Simulation summary

Formula	Symmetry	System	Functional	Remark	Result
indium zinc oxide (amorphous, 1 In per 5 Zn)	-	O atom (neighbours Zn at 2.01 Å (which has 4 O), Zn at 2.01 Å (4 O), In at 2.16 Å (5 O), In at 2.27 Å (6 O)), quenched, defect-free, sample ID 1, 1 eV broadening applied, energy calibrant: measured ZnO peak	r2SCAN with a full core hole	such values missed their lab check; a learned potential made the glass	O K-edge absorption onset at a cross section of 0.25 Mb 531.69 eV; centroid energy of the O K-edge absorption spectrum between 528 and 548 eV 538.25 eV; 1st peak energy in O K-XANES (of 2 peaks) 533.8 eV; O K-edge NEXAFS peak energy (2nd peak out of 2) 536.9 eV
bare (001) surface of monoclinic HfO2	-	surface Hf atom (bonded to 6 O, and to F of the adsorbate; 1.0 Å below the adsorbate-free surface's top heavy atom) beside reacted SiF4 (split into F3Si (on Hf and O) and F (on Hf)), adsorbate coverage of 0.95 per nm²	PBEsol ΔSCF on r2SCAN+rVV10 geometries	its lab check passed, but had no case like this; the surface is metastable, as it has a lower form; its calibration, in a metal, may not carry over; other products may be lower; less sure for a transition metal in a compound	E_B(Hf 4f7/2) (adsorbate-free surface E_vac = 0, calibrated to one experimental line) 21.76 eV
a-InGaZnO (In:Ga:Zn = 2:1:3)	-	Zn atom (bonded to 4 O at 1.92 to 2.08 Å), pristine, quenched model 4	r2SCAN meta-GGA	such values missed their lab check; a learned potential made the glass	⁶⁷Zn NQCC (C_Q) 20.3 MHz; η_Q 0.84
reaction Si3H8* → SiH3SiH2* + SiH3* on the Ni/Si termination of NiSi(111) precovered by Cl at 6.9 per nm²	-	slab area 1.16 × 10⁻¹⁴ cm² per cell	optB88-vdW//rev-vdW-DF2	the same calculation in rev-vdW-DF2 missed its lab check on clean surfaces' barriers; it binds differently on the clean surface	transition-state destabilisation relative to the clean surface, both energies referenced to the gas (positive = less stable) 1.43 eV
hexagonal La2O3	P-3m1	Si on La's site next to a vacancy of O, charge +2, spin 1/2, on the O site with 6 La at a mean 2.73 Å, about Cs symmetry, nucleus: La with 6 O at 2.35 to 2.71 Å, with the most spin	r2SCAN on HSE06 geometries	the isotropic part lacks core polarization	¹³⁹La isotropic hyperfine coupling constant 281 MHz; anisotropic ¹³⁹La hyperfine coupling constant b (A∥ = a + 2b) 32.0 MHz
gas-phase dissociative electron attachment e⁻ + FeCp(OH) → Fe(OH) + Cp⁻	-	-	CCSD(T)//ωB97X-D3(BJ)	not checked against measurements; a ground state's spin is unsure	thermochemical onset at 0 K 2.01 eV
near-interface N_O in an a-Al2O3/a-In3GaZn2O8 stack	-	mixed Al/Ga/In coordination (1/1/1), 0.1 Å inside a-In3GaZn2O8 from interface 1	HSE06 hybrid DFT	one site in one model; not converged with the cell's size; this method missed its lab check	effective U for charge state 0 0.08 eV
indium zinc oxide (amorphous, 5 In per 1 Zn)	-	Zn atom (bonded to 3 O; to 4 O without the defect; 1.59 Å from the defect) (the lower in coupling of 2 such) at an O vacancy (charge 0; the missing O was bonded to 1 In and 2 Zn; nearest metals Zn at 1.6 Å, Zn at 1.6 Å, In at 1.8 Å, In at 3.1 Å and In at 3.6 Å)	r2SCAN meta-GGA	such values missed their lab check; a learned potential made the glass	⁶⁷Zn NQCC (C_Q) -16.0 MHz; η_Q 0.18